formula & symmetry & case & method & remark & net spin moment [μB/atom] \\
\hline
FeKSe₂ & C2/c, monoclinic & +0.75% biaxial strain in the (001) plane & AM05 & - & 0.00 \\
Br₆CdCrK & P312, trigonal & -1% biaxial strain in the (0001) plane & HLE17 & - & 0.33 \\
VOF2 & Imm2 & spins parallel & HSE06+D3(BJ) & - & 0.25 \\
Mn₂MoN & R3m, rhombohedral & +1% biaxial strain in the (11-20) plane & HISS & - & 1.43 \\
Fe₂Pd₂Pt₃ & C2/m, monoclinic & spins 120° spiral & PBEsol & - & 0.00 \\
AsCu₅Mn & P4/mmm, tetragonal & at 20 GPa & LDA & - & 0.53 \\
ordered BaMo₀.₅W₀.₅O₃ & Fm3̄m, cubic & - & r²SCAN+SOC & - & 0.20 \\
Co₅NiPd₂ & R3m, rhombohedral & - & PBEsol & - & 1.23 \\
Co₉FePd₂ & P3m1, trigonal & - & HSE06 & - & 1.84 \\
Co₅IrTi₆ & Immm, orthorhombic & -1% uniaxial strain along [010] & HSE06 & - & 0.45 \\
Co₂Pt₅Zr & I4/mmm, tetragonal & spins alternating (100) planes & HSE06 & - & 0.00 \\
Cu₂Fe & P2₁/m, monoclinic & +1.5% shear strain between [100] and [010] & PBEsol & not the ground state & 0.00 \\